According to a learned potential, on a structure that the potential relaxed and DFT didn't, Hf<sub>9</sub>AlSi<sub>4</sub> (hafnium aluminum silicide) [Fmmm] has an energy of formation ΔE<sub>f</sub> from a machine-learned interatomic potential at the geometry optimized with that potential rather than DFT of -0.691 eV atom⁻¹ and a ΔE<sub>MLIP</sub> vs. competing phases (MLIP-relaxed, not DFT-relaxed) of 36 meV per atom.